Computed values

Nb/Ga₂AsP(001) Schottky contact / r2SCAN with HSE06 band edges (remark: this method failed a lab check: a barrier's change between two contacts on one III–V crystal; this method failed a lab check: a barrier's change between two nitrides or other such compounds on Si or Ge) / electron barrier 1.07 eV / hole barrier 0.738 eV